1. the gas-phase reaction PdBr2 → PdBr + Br: PBE0-D3(BJ) (remark: a ground state's spin is unsure) reactant Pd-Br distance to the leaving group 2.295 Å, total Mayer-Wiberg bond order to the leaving ligand 0.84, relaxed force constant of the bond that breaks 219 N/m, Bader fragment charge of the leaving ligand before dissociation -0.22 e, unrelaxed electronic dissociation energy 203 kJ/mol